Simulation summary

a 5-atom Ta cluster on bare β-Si3N4(0001), lowest heaped or upright form by r2SCAN+rVV10 (remark: an atom lies within the surface; the surface is metastable, as it has a lower form) -> shortest Ta-Ta distance within the cluster 2.47 Å, shortest distance to a surface N atom 2.12 Å, net Bader charge on the cluster 3.42 e, net Hirshfeld spin moment on the cluster 2.8 μB, adhesion energy against the free cluster frozen in this shape (positive if bound) 15.68 eV